First-principles data

DFT-r2SCAN run on Pt7ZnSi2(100) surface [I4/mmm], 5.9 Å film finished: surface formation energy = 1.9 J m⁻²
vdW-DF-C09 run on dilithium tungstate-IV(001) surface, 12.5 Å film (remark: doubtful: it includes the strain energy of another functional's geometry) finished: surface formation energy = 0.8 J m⁻²